We ran DFT (LDA) on a Si<sub>Sb</sub> center (next to 3 S and 3 Te) in GeSb<sub>2</sub>S<sub>2</sub>Te<sub>2</sub> (#160) (1 in 8) and found that its substitution energy is 0.0 eV.
We ran DFT-PBE on the (001) surface of rock-salt AgCl (Fm-3m) (16.8 Å film) and found that its ionization energy is 5.6 eV. Experimentally, AgCl (Fm-3m) has an ionisation energy of 6 eV (photoemission threshold).
We ran SevenNet-l3i5 (machine-learned potential) on the (11-20) surface plane of PbFCl (#194) (4.3 Å film) and found that its surface energy is 0.2 J/m².
When β-quartz germanium oxide is calculated with DFT (LDA), the theoretical band gap is 3.2 eV. Experimentally, GeO2 (amorphous) has an optical gap of 5.6 eV (absorption edge, fused glass).
We ran r2SCAN+D3(BJ) on the (11-20) surface plane of lithium selenogallate (#160) (4.1 Å film) and found that its ionization energy is 6.6 eV.
When Al<sub>2</sub>NiNb (#119) is calculated with DFT-PBEsol, the lattice constant a is 3.773 Å and the lattice constant c is 8.099 Å.
When the (110) surface plane of Al<sub>4</sub>CuPt (#67) (4.4 Å film) is calculated with DFT-PBE, the work function is 4.2 eV.
We ran SevenNet-l3i5 (machine-learned potential) on the (100) surface plane of PtTiSi<sub>2</sub> (#31) (4.0 Å film) and found that its surface energy is 1.2 J/m².
When a 2D form of Bi<sub>3</sub>SbTe<sub>6</sub> (#8) (2 layers) is calculated with DFT (LDA), the electron affinity is 4.5 eV.
When AsPNb2O8 (Pc) is calculated with DFT (LDA) (remark: doubtful), the hole mass (harmonic mean over directions) is 2.693 m_e.
We ran DFT (r2SCAN) on the (001) surface plane of ZrSb (#198) (11.2 Å film) (remark: doubtful: it includes the strain energy of another functional's geometry) and found that its surface energy is 1.1 J/m².
When MoW<sub>2</sub>S<sub>5</sub>Te (#8) is calculated with PBE+D3(BJ), the volume is 19 Å³ per atom.
When BiSrBa<sub>3</sub>Sb (#44) is calculated with LAK (remark: doubtful: it includes the strain energy of another functional's geometry), the energy of mixing from Ba4BiSb and Sr4BiSb in the I4mm structure is -12.98 meV/atom.
We ran DFT-PBE on the (10-10) surface plane of aluminum nitride (10.8 Å film) and found that its electron affinity is 3.0 eV. Experimentally, AlN (P63mc) has an electron affinity of 1.9 eV.
When NiCo<sub>2</sub>Si<sub>6</sub> (#139) is calculated with DFT-PBE, the volume is 13 Å³ per atom.
We ran DFT-PBEsol on the (111) surface plane of L12 PtFe<sub>3</sub> (4.2 Å film) and found that its magnetic moment is 2.2 μB per atom.